Within PBE+D3(BJ), As substituting for Ge (As_Ge) (next to 3 Ge and 1 Sn) in Ge2Sn in P3m1, trigonal (substitution level 1/16) is found to have a density of electronic states g(E) within roughly 0.4 eV on either side of the Fermi level of 0.138 states/eV per atom. Al6Nb4Si3Zn3 in Pmm2, orthorhombic was studied in PBE, where its density of electronic states g(E) within roughly 0.4 eV on either side of the Fermi level equals 0.286 states/eV per atom. Within PBEsol, Fe substituting for Ni (Fe_Ni) (site 3 of 3) in CuNi in P-6m2, hexagonal (6.67% Fe doping) (remark: doubtful: the cells may be in different spin or electronic states, so their differences needn't come from the stated change) is found to have a density of electronic states g(E) within roughly 0.4 eV on either side of the Fermi level of 0.966 states/eV per atom and a total spin magnetic moment of the cell of 8.224 μB. Hf substituting for Ca in CsCl-type CaTl in Pm-3m (12.5% Hf) was studied in PBE (remark: doubtful), where its density of electronic states g(E) within roughly 0.4 eV on either side of the Fermi level equals 0.597 states/eV per atom. Within PBE+D3(BJ), Cl substituting for Se (Cl_Se) (next to 2 Ti and 1 Zr) in ordered Zr0.5Ti0.5SeTe in Pm, monoclinic (substitution level 1/8) is found to have a density of electronic states g(E) within roughly 0.4 eV on either side of the Fermi level of 0.414 states/eV per atom. Within r2SCAN, the neutral Ti vacancy (V_Ti) in As2Cu4P2Ti in P4/mmm, tetragonal (simulation box of 36 atoms) is found to have a density of electronic states g(E) within roughly 0.4 eV on either side of the Fermi level of 0.363 states/eV per atom. Within revPBE, Ba-122 (As2BaFe2) (remark: doubtful) is found to have a density of electronic states g(E) within roughly 0.4 eV on either side of the Fermi level of 0.792 states/eV per atom. As substituting for Ge (As_Ge) (site 2 of 5) in ordered Sn0.3Si0.2Ge0.5 in R3m, rhombohedral (6.67% As doping) was studied in PBEsol, where its density of electronic states g(E) within roughly 0.4 eV on either side of the Fermi level equals 0.138 states/eV per atom. C2Mo3P in R32, rhombohedral was studied in PBE, where its density of electronic states g(E) within roughly 0.4 eV on either side of the Fermi level equals 0.293 states/eV per atom. Br substituting for Te (Br_Te) in PdSeTe in P3m1, trigonal (substitution level 1/9) was studied in PBE, where its density of electronic states g(E) within roughly 0.4 eV on either side of the Fermi level equals 0.427 states/eV per atom. MoNbS2Se2 in P3m1, trigonal was studied in LDA (remark: doubtful: the average over energy may be far from the value at the Fermi level itself, and can even change the other way), where its density of electronic states g(E) within roughly 0.4 eV on either side of the Fermi level equals 0.385 states/eV per atom. Ga substituting for Si (Ga_Si) in A15 Cr3Si (substitution level 1/8) was studied in PBE, where its density of electronic states g(E) within roughly 0.4 eV on either side of the Fermi level equals 0.690 states/eV per atom. HfN3TiZr in P3m1, trigonal was studied in optB88-vdW, where its density of electronic states g(E) within roughly 0.4 eV on either side of the Fermi level equals 0.355 states/eV per atom. Within PW91, ordered TaAs0.5P0.5 in Imm2, orthorhombic is found to have a density of electronic states g(E) within roughly 0.4 eV on either side of the Fermi level of 0.206 states/eV per atom. Within LDA, a neutral Se vacancy (site 2 of 2) in VSeS in P-6m2 (36-atom cell) is found to have a density of electronic states g(E) within roughly 0.4 eV on either side of the Fermi level of 0.621 states/eV per atom, a spin polarization near the Fermi level of -8.31 %, a total spin magnetic moment of the cell of 6.188 μB and a largest local spin magnetic moment μ_spin of 0.792 μB. Within r2SCAN, C substituting for N (C_N) (site 2 of 2) in MoN in P31c, trigonal (substitution level 1/16) is found to have a density of electronic states g(E) within roughly 0.4 eV on either side of the Fermi level of 0.384 states/eV per atom.